At the MGGAC level, the Hf3RhCo2Al3(10-10) surface (P-62m) (d_slab = 5.9 Å) shows an electron work function of 3.77 eV.
At the HSE12s level, the HfNiSi(10-11) surface (R-3m) (d_slab = 7.0 Å) shows an electron work function of 4.03 eV.
At the HISS level, the (001) surface of V4Rh (C2/m) (10.5 Å film) shows an electron work function of 3.91 eV.
According to DFT-HSE06, the Mg2NiCu(110) surface (Fm-3m) (d_slab = 4.3 Å) has an electron work function of 3.42 eV.
At the HISS+SOC level, the LuAlSi(100) surface (Cmcm) (d_slab = 7.9 Å) shows an electron work function of 3.80 eV.
According to DFT-r2SCAN, the (100) surface of KMnTe2 (I-4m2) (8.5 Å film) has an electron work function of 4.64 eV.
At the HISS level, the (100) surface of Ag2Cu3 (P4/mmm) (6.9 Å film) shows an electron work function of 4.08 eV.
According to vdW-DF-cx, the Ag3CuAl3(110) surface (I4mm) (d_slab = 6.3 Å) has an electron work function of 4.30 eV.
At the DFT-PBEsol level, the HfTiNi2Si2(11-20) surface (R3m) (d_slab = 6.0 Å) shows an electron work function of 4.19 eV.
Experiment gives W (Im-3m) a work function of 5 eV (single crystal, (110) face, thermionic emission). According to DFT-r2SCAN, the (110) surface of W (Pm-3n) (8.0 Å film) has an electron work function of 4.57 eV.
According to DFT (LDA), the YNi4Sb2(100) surface (P4_2/mnm) (d_slab = 11.1 Å) has an electron work function of 4.23 eV.
According to DFT-PBEsol, the CaY4Rh5(110) surface (P4/mmm) (d_slab = 4.8 Å) has an electron work function of 3.33 eV.
According to HISS, a (110) film of Zr3AlN (≈10 Å thick, Al → In substitution at the outermost Al sites) has an electron work function of 3.40 eV.
At the DFT-PBEsol level, the V5Ga3(100) surface (I-4m2) (d_slab = 9.1 Å) shows an electron work function of 4.54 eV.
According to r2SCAN+SOC, the (001) surface of IrCu (P4/nmm) (14.0 Å film) has an electron work function of 5.67 eV.
According to BLYP, a (10-10) film of PtAg5 (film thickness ca. 13 Å, Miller–Bravais indices {11-20} in the hexagonal parent, Hg substitution at the outermost Ag positions) has an electron work function of 2.56 eV.
At the mBEEF level, the ScRhPtSn(100) surface (I-4m2) (d_slab = 6.3 Å) shows an electron work function of 4.08 eV.
At the DFT-r2SCAN level, a (100) film of PdAu (about 9 Å thick ({0001} on the underlying hexagonal axes), with Cu for the outermost Au) shows an electron work function of 4.92 eV.
According to DFT-HSE06, the (100) surface of CaMgSb (I4/mmm) (6.6 Å film) (remark: doubtful) has an electron work function of 3.59 eV.
At the DFT-r2SCAN level, the W2Mo9(001) surface (C2/m) (d_slab = 10.9 Å) shows an electron work function of 3.76 eV.
At the DFT (LDA) level, the RhAsP(001) surface (P2_1/c) (d_slab = 8.2 Å) shows an electron work function of 5.17 eV.
At the DFT-HSE06 level, the Zr2CoGa(100) surface (P2_1/m) (d_slab = 10.2 Å) shows an electron work function of 3.77 eV.
According to DFT-HSE06, the WMoC(10-10) surface (P-3m1) (d_slab = 5.3 Å) has an electron work function of 3.63 eV.
According to HSEsol, the Ru2Rh3Pt4(100) surface (C2/m) (d_slab = 10.9 Å) has an electron work function of 5.19 eV.
According to DFT-PBEsol, the Ti2VN3(010) surface (P2_1/m) (d_slab = 8.8 Å) has an electron work function of 3.42 eV.
At the r2SCAN+rVV10 level, the Cs2TlMnCl6(110) surface (Fm-3m) (d_slab = 14.9 Å) shows an electron work function of 5.62 eV.
According to DFT-r2SCAN, a (100) film of BaPdGe3 (≈9 Å thick, Pd → Ni substitution at the outermost Pd sites) has an electron work function of 3.60 eV.
According to DFT-HSE06, a (010) film of diiron carbide (Fe2C) (≈10 Å thick, Fe → Mn substitution at the outermost Fe sites) (remark: doubtful) has an electron work function of 4.42 eV.
At the DFT-HSE06 level, the Sc2AsTe(11-20) surface (P6_3/mmc) (d_slab = 5.9 Å) shows an electron work function of 3.72 eV.
At the DFT-r2SCAN level, the Pd4AgSn(100) surface (C2/m) (d_slab = 8.4 Å) shows an electron work function of 4.40 eV.
At the DFT-HSE06 level, the Au3In3Sn2(110) surface (Pmm2) (d_slab = 7.1 Å) shows an electron work function of 4.28 eV.
According to DFT-PBEsol, the SrCuZnGe2(100) surface (P4/nmm) (d_slab = 8.6 Å) has an electron work function of 3.86 eV.